hybrid DFT (HSE06) gives As on O's site in wurtzite ZnO [P63mc] (charge +1, spin 1, about C1 symmetry, nucleus: Zn with 3 O at 1.93 to 1.94 Å and 1 As at 2.47 Å, 2.47 Å from the atom with the most spin) (remark: the isotropic part lacks core polarization) a smallest-magnitude principal value of the ⁶⁷Zn hyperfine tensor of -1.88 MHz, a ⁶⁷Zn principal hyperfine coupling constant (intermediate in magnitude) of -14.4 MHz and a principal component of A(⁶⁷Zn) with the largest absolute value of -14.7 MHz.